DFT (PBE) gives a two-dimensional structure of ZrPtS2Se2 (uniaxially strained in-plane by +1.5%, normal to a shortest lattice vector) a lattice constant a of 3.683 Å, a lattice constant b of 6.141 Å, a mean distance to the nearest neighbour of 2.492 Å, a height between the outermost atoms of 3.292 Å, a shortest distance from Zr to its first shell of neighbours of 2.508 Å and a longest distance from Zr to its first shell of neighbours of 2.773 Å.
PET-OMat-S (machine-learned potential) gives Ba2TiSnO6 in #123 ((001)-plane biaxial strain: -0.5%) a volume of 13.8 Å³ per atom.